We ran DFT-r2SCAN on Ag4Zn5Al2 in P2/m and found that its CIELAB lightness is 89, its a* coordinate in CIELAB color space is 0.00, its CIELAB b* (+ yellow, − blue) is -2 and its metric chroma C*ab is 2.
When CaPt2Zn in #166 is calculated with DFT-r2SCAN, the CIELAB lightness is 77, the a* coordinate in CIELAB color space is 1, the CIELAB b* (+ yellow, − blue) is -4 and the metric chroma C*ab is 4.
We ran DFT-r2SCAN on NbPd6Al in #123 and found that its CIELAB lightness is 84, its a* coordinate in CIELAB color space is -5, its CIELAB b* (+ yellow, − blue) is 1 and its metric chroma C*ab is 5.
We ran DFT-r2SCAN on Y2RhCuGa4 in Amm2 and found that its CIELAB lightness is 77, its a* coordinate in CIELAB color space is 3, its CIELAB b* (+ yellow, − blue) is 6 and its metric chroma C*ab is 7.
We ran DFT-r2SCAN on Mg4Pt5Cu in #123 and found that its CIELAB lightness is 82, its a* coordinate in CIELAB color space is 1, its CIELAB b* (+ yellow, − blue) is 1 and its metric chroma C*ab is 2.
When MgPtCuAl in F-43m is calculated with DFT-r2SCAN, the CIELAB lightness is 76, the a* coordinate in CIELAB color space is 23, the CIELAB b* (+ yellow, − blue) is 3 and the metric chroma C*ab is 23.
When BaCaMg2Ga2 in #164 is calculated with DFT-r2SCAN, the CIELAB lightness is 75, the a* coordinate in CIELAB color space is 5, the CIELAB b* (+ yellow, − blue) is -4 and the metric chroma C*ab is 6.
We ran DFT-r2SCAN on Ti2Rh in #63 and found that its CIELAB lightness is 79, its a* coordinate in CIELAB color space is 3, its CIELAB b* (+ yellow, − blue) is 6 and its metric chroma C*ab is 7.